Computed values

r²SCAN+rVV10 run on anatase TiO2(001) with a terminal hydroxyl coverage of 4.7 OH/nm², reaction O-Ti(NMe2)3* + O3 → O-Ti(NMe2)2(NMeCH2-OOOH)* (oxidant's insertion; following O-H* + Ti(NMe2)4 → O-Ti(NMe2)3* + HNMe2; the grafted Ti is bonded to one O of the surface), A = 1.28 nm² per surface cell (remark: the starting surface has a lower form) finished: formed C-O bond length in the final state (FS) = 1.51 Å, formed H-O bond length in the final state (FS) = 0.98 Å
r²SCAN on HSE06 geometries run on HfO2 in Pca21, Si on Hf's site next to Ti on Hf's site, charge +1, spin 1/2, about C1 symmetry, nucleus: O with 3 Hf at 2.00 to 2.23 Å, 2.79 Å from the atom with the most spin (remark: a lower, rearranged state exists; the electron may be partly the host's own) finished: oxygen-17 quadrupole coupling constant (QCC) = 1.72 MHz, spin-up minus spin-down electron count in the atom's Voronoi cell = 0.043 electrons
PBE0-D3(BJ)/SMD//B3LYP-D4 run on HF2⁻ + NH4⁺ cleavage of SiF3-H at its Si-H bond in water, with 3 extra water molecules treated explicitly, 1 mol L⁻¹ preassembled etchant, via an associative pathway (remark: this method missed its lab check) finished: G(reactant complex) − G(separated reactants) at 25 °C = 32.7 kJ/mol, ΔG(INT1, adduct) at 25 °C relative to separated reactants = 10.3 kJ/mol, Gibbs free energy change ΔG on going from the separated reactants to the second TS (Si–F bond formation) at 25 °C = 23.2 kJ/mol, Gibbs free energy of the second intermediate (adduct) relative to the separated reactants at 25 °C = 2.8 kJ/mol, relative Gibbs energy of intermediate 3 (adduct, 25 °C, separated reactants = 0) = -18.8 kJ/mol, Gibbs energy of the fourth transition state relative to the separated reactants, Si-F forms and H transfer, 25 °C = 10.3 kJ/mol
HSE06 run on AlN (aluminum nitride), Si_Al-N_i associate, charge -1, spin 1/2, about C1 symmetry, nucleus: Al with 5 N at 1.92 to 2.08 Å, 2.94 Å from the atom with the most spin (remark: this charge is never the stable one) finished: quadrupole coupling constant CQ(²⁷Al) = -2.21 MHz, EFG asymmetry parameter η = 0.84, spin-up minus spin-down electron count in the atom's Voronoi cell = 0.011 electrons, s-orbital spin population in the atom's PAW sphere = 0.003 electrons, spin-up minus spin-down p occupation in the atom's PAW sphere = 0.003 electrons, integrated d spin density inside the atomic PAW sphere = 0.001 electrons